Crystal & Symmetry & Case & Theory & Remark & Result \\
\hline
Al₅InP₄Sb₂ & P1, #1 & Te replacing P (Te(P)) (site 2 of 4), 1 of 12 replaced & PET-MAD-S 1.6 (machine-learned potential) & - & ΔE_sub 0.44 eV \\
Pb8S5Se3 & Pm & neutral Se vacancy (site 3 of 3), 32-atom cell, from the pure elements & r2SCAN+rVV10 & doubtful: it includes the strain energy of another functional's geometry & E_f 2.62 eV \\
Nb₁₂Pd₃In intermetallic & Pmmm, #47 & neutral Pd-site vacancy (V(Pd)) (site 1 of 2), supercell of 32 atoms & rev-vdW-DF2 & - & electronic density of states near the Fermi level (within about 0.4 eV) 1.117 states/eV per atom \\
FePtNi2 & I4/mmm & - & PBEsol & - & electronic density of states near the Fermi level (within about 0.4 eV) 0.910 states/eV per atom; spin polarization ratio near the Fermi energy -50.80 %; largest atomic spin magnetic moment 3.055 μ_B \\
rubidium cobalt nickel sulfide Rb₂Co₂NiS₄ & Fmmm, #69 & (110) slab, film thickness 9.8 Å & vdW-DF2 & - & total magnetic moment per atom 0.33 μB/atom \\
barium copper bismuth telluride BaCuBiTe₃ & P1̄, #2 & Ti replacing Bi (Ti(Bi)), 1 of 6 replaced & PBEsol & - & ΔE_sub -0.92 eV \\
PtNi₄Cu₄ intermetallic & I4/mmm, #139 & (100) slab, film thickness 7.6 Å & LDA & - & computed bandgap energy 0.00 eV \\
magnesium lead tin selenide MgPb₂SnSe₄ & C2/m, #12 & (010) slab, film thickness 10.4 Å & r2SCAN+rVV10 & - & computed bandgap energy 0.37 eV \\
PtPd₆Ag₂ intermetallic & C2/m, #12 & - & EAM (force field) & - & compression modulus 164 GPa \\
MnRh5In4 & P4/mmm & (101) surface, 6.2 Å film & HSE06 & - & computed bandgap energy 0.00 eV \\
AgZn₂Ga intermetallic & P4/mmm, #123 & (110) slab, film thickness 4.8 Å & HISS & doubtful: it includes the strain energy of another functional's geometry & surface formation energy 0.48 J/m^2 \\
HfZrSn intermetallic & Pnma, #62 & (010) slab, film thickness 9.6 Å & HSE06 & - & computed bandgap energy 0.00 eV \\
magnesium zinc cadmium oxide Mg₄ZnCdO₆ & C2, #5 & - & GAM & - & me* 0.27 m_e \\
hafnium niobium carbide Hf₂NbC₃ & I4/mmm, #139 & - & PET-OMAD-S (machine-learned potential) & - & shear modulus (VRH average) 165.2 GPa; Hill Young's modulus EH 405.4 GPa; stiffness matrix element C11 457.8 GPa; stiffness matrix element C12 192.2 GPa; stiffness matrix element C13 90.85 GPa; stiffness matrix element C33 561.1 GPa \\
zirconium nickel germanide ZrNiGe & Pnma, #62 & (100) slab, film thickness 9.8 Å & LDA & doubtful: it includes the strain energy of another functional's geometry & surface formation energy 2.49 J/m^2 \\
A15 SnTa₃ & - & Cu replacing Sn (Cu(Sn)), 1 of 8 replaced & HSE06 & - & electronic density of states near the Fermi level (within about 0.4 eV) 0.859 states/eV per atom \\